First-principles data

Compound  System  Method  Remark  Thermodynamic charge-state transition energy (+1/0) from the top of the silicon valence band [eV]
H interstitial close to the Si(001)/Si4O5N2 interface  site in a-Si4O5N2 at 1.9 Å from interface no. 2, bound to 1 N in the +1 state and to 1 Si in the -1 state  HISS  one site in one model; one charge is only metastable; the same calculation in HSE06 missed its lab check  1.61